Computed values

With r²SCAN, we obtain for the (112) surface plane of PrB$_{2}$C$_{2}$ [P4/mbm] a surface energy γ of 1.77 J m-2. Calculations on the (100) surface plane of BeSiN$_{2}$ [Pca2$_{1}$] with r2SCAN+rVV10 yield a surface energy γ of 3.22 J m-2. With r²SCAN, we obtain for the (100) surface plane of BiLiKCsO$_{3}$ [P2$_{1}$/m] a surface energy γ of 0.16 J m-2. With r²SCAN, we obtain for the (100) surface of ZnGaGeN3 [Pna21] a surface energy γ of 1.81 J m-2. Calculations on the (11-20) surface of CdI [R3m] with r2SCAN+rVV10 yield a surface energy γ of 0.28 J m-2. Calculations on the (041) surface plane of Ni$_{7}$Co$_{5}$ [Cmmm] with r²SCAN yield a surface energy γ of 2.45 J m-2. Calculations on the (321) surface plane of TlCs$_{2}$AsTe$_{3}$ [P2$_{1}$3] with r2SCAN+rVV10 yield a surface energy γ of 0.31 J m-2. With r²SCAN, we obtain for the (21-30) surface plane of Sc$_{4}$Y$_{2}$O$_{9}$ [P6$_{3}$cm] a surface energy γ of 1.24 J m-2. Calculations on the (001) surface plane of ReRb$_{3}$O$_{5}$ [P2$_{1}$] with r²SCAN yield a surface energy γ of 0.24 J m-2. Calculations on the (100) surface plane of Bi$_{12}$SiO$_{20}$ [I-4] with r²SCAN (remark: perhaps lowered by a distortion) yield a surface energy γ of 0.45 J m-2. With r2SCAN+rVV10, we obtain for the (100) surface plane of MoKOCl$_{5}$ [C2/m] a surface energy γ of 0.11 J m-2. With r2SCAN+rVV10, we obtain for the (11-20) surface of BeSe [P63/mmc] a surface energy γ of 0.31 J m-2.